Computed values

DFT-PBEsol predicts that the (001) surface of Ta3Au2 (I4/mmm) (15.2 Å film) has an E_surf of 1.9 J/m^2.
r2SCAN+rVV10 predicts that the (010) surface of InGaS2 (P21/m) (9.2 Å film) has an E_surf of 0.4 J/m^2.
DFT-HSE06 gives the (100) surface plane of AlRuZr (Cmcm) (8.2-Å-thick slab) (remark: doubtful: it includes the strain energy of another functional's geometry) an E_surf of 2.1 J/m^2.
MACE-MPA-0 (machine-learned potential) gives the (110) surface plane of YMg2Sr (P4/mmm) (13.9-Å-thick slab) an E_surf of 0.6 J/m^2.